{"compound": "Bi2WO6", "space_group": "Aea2, #41", "system": "(100) biaxial strain, ε = -2%", "method": "HSE06 hybrid DFT", "longest O bond length in the first coordination shell [angstrom]": 2.771, "ε⊥ (normal to the (100) plane) [%]": 0.921}
{"compound": "Sr3MoO6", "space_group": "P2_1/c, #14", "system": "(100) biaxial strain, ε = -1%", "method": "r2SCAN meta-GGA", "longest O bond length in the first coordination shell [angstrom]": 1.940, "ε⊥ (normal to the (100) plane) [%]": 1.240}
{"compound": "C5FeO5", "space_group": "C2/c, #15", "system": "pressurized to 6 GPa", "method": "r2SCAN+D3(BJ)", "longest O bond length in the first coordination shell [angstrom]": 1.143, "(V − V0)/V0 [%]": -20.84}
{"compound": "CH6N3O4Re", "space_group": "P-1, #2", "system": "pressurized to 4 GPa", "method": "r2SCAN+D3(BJ)", "longest O bond length in the first coordination shell [angstrom]": 2.099, "(V − V0)/V0 [%]": -12.21}
{"compound": "C6H6O7", "space_group": "P2_12_12_1, #19", "system": "pressurized to 1.5 GPa", "method": "r2SCAN+D3(BJ)", "longest O bond length in the first coordination shell [angstrom]": 1.424, "(V − V0)/V0 [%]": -5.978}
{"compound": "thortveitite-type Mg2As2O7", "system": "-1% uniaxial deformation along [010]", "method": "r2SCAN meta-GGA", "longest O bond length in the first coordination shell [angstrom]": 1.714, "mean ε_trans [%]": 0.316}
{"compound": "C5H4N2O2", "space_group": "P21/m", "system": "at 2 GPa", "method": "r2SCAN+D3(BJ)", "longest O bond length in the first coordination shell [angstrom]": 1.221, "(V − V0)/V0 [%]": -9.050}
{"compound": "R-Nb2O5", "space_group": "C2/m", "system": "+0.75% biaxial strain in the (100) plane", "method": "HSE06 hybrid DFT", "longest O bond length in the first coordination shell [angstrom]": 2.170}
{"compound": "MgVO3", "space_group": "Cmcm", "method": "r2SCAN meta-GGA", "longest O bond length in the first coordination shell [angstrom]": 2.040}
{"compound": "C5H16N2O10P2", "space_group": "P-1", "system": "at 1 GPa", "method": "rVV10", "longest O bond length in the first coordination shell [angstrom]": 1.693, "(V − V0)/V0 [%]": -3.206}
{"compound": "Ba2LaIrO6", "space_group": "C2/m, #12", "system": "(001) biaxial strain, ε = -0.5%", "method": "r2SCAN meta-GGA", "longest O bond length in the first coordination shell [angstrom]": 1.976, "ε⊥ (normal to the (001) plane) [%]": 0.614}
{"compound": "C4O2S4", "space_group": "P2_1/c, #14", "system": "pressurized to 1 GPa", "method": "HSE06+D3", "longest O bond length in the first coordination shell [angstrom]": 1.210, "(V − V0)/V0 [%]": -9.428}
{"compound": "C6H14N4O4S2", "space_group": "P-1, #2", "system": "pressurized to 0.5 GPa", "method": "HSE06+D3", "longest O bond length in the first coordination shell [angstrom]": 1.437, "(V − V0)/V0 [%]": -4.451}
{"compound": "MgZn3O4", "space_group": "Pm, #6", "system": "+0.75% uniaxial deformation along [001]", "method": "DFT (PBEsol)", "longest O bond length in the first coordination shell [angstrom]": 1.993, "mean ε_trans [%]": -0.273}
{"compound": "Ba2Si3O8", "space_group": "P2_1, #4", "system": "(001) biaxial strain, ε = -1.5%", "method": "r2SCAN meta-GGA", "longest O bond length in the first coordination shell [angstrom]": 1.667, "ε⊥ (normal to the (001) plane) [%]": 1.157}
{"compound": "Gd2S3-type Y2O3", "space_group": "Pnma", "system": "+1.6% biaxial strain in the (001) plane", "method": "r2SCAN meta-GGA", "longest O bond length in the first coordination shell [angstrom]": 2.591, "ε⊥ (normal to the (001) plane) [%]": -1.583}
{"compound": "H2V2O5", "space_group": "C2/m, #12", "system": "(001) biaxial strain, ε = -1.2%", "method": "r2SCAN meta-GGA", "longest O bond length in the first coordination shell [angstrom]": 1.758, "ε⊥ (normal to the (001) plane) [%]": 0.603}
{"compound": "C4O2Se4", "space_group": "P2_1/c, #14", "system": "(010) biaxial strain, ε = +1.5%", "method": "HSE06+D3", "longest O bond length in the first coordination shell [angstrom]": 1.201, "ε⊥ (normal to the (010) plane) [%]": -0.688}
{"compound": "calcium ferrite-type CaAl2O4", "space_group": "Pnma, #62", "system": "pressurized to 8 GPa", "method": "r2SCAN meta-GGA", "longest O bond length in the first coordination shell [angstrom]": 1.953, "(V − V0)/V0 [%]": -3.537}
{"compound": "HfTi3O8", "space_group": "Cm, #8", "system": "(001) biaxial strain, ε = -1%", "method": "r2SCAN meta-GGA", "longest O bond length in the first coordination shell [angstrom]": 2.145, "ε⊥ (normal to the (001) plane) [%]": 0.994}
{"compound": "scheelite-type HfGeO4", "system": "[110], [001] shear strain component = +2.25%", "method": "HSE06 hybrid DFT", "longest O bond length in the first coordination shell [angstrom]": 1.767}
{"compound": "gamma-SeO2", "space_group": "Pmc2_1, #26", "method": "r2SCAN+D3(BJ)", "longest O bond length in the first coordination shell [angstrom]": 1.813}
{"compound": "CdSbO2F", "space_group": "P2_1/m, #11", "system": "+1% uniaxial deformation along [010]", "method": "HSE06+D3", "longest O bond length in the first coordination shell [angstrom]": 2.140, "mean ε_trans [%]": -0.528}
{"compound": "Li2O", "space_group": "Pnma", "system": "-0.75% uniaxial strain along [001]", "method": "HSE06 hybrid DFT", "longest O bond length in the first coordination shell [angstrom]": 2.074, "mean ε_trans [%]": 0.137}